Computed values

With GFN1-xTB (tight binding), we obtain for diamond-cubic Ge in Fd-3m an E − E_lonsdaleite of -6.05 meV/atom.
With PBEsol, we obtain for silicon (Si) (remark: doubtful: it includes the strain energy of another functional's geometry) an E − E_lonsdaleite of -9.74 meV/atom.